Calculated properties

Compound & Symmetry & Theory & Cell volume per atom [A^3/atom] \\
\hline
Ta5W4Mo & P4/mmm & HISS & 16.6 \\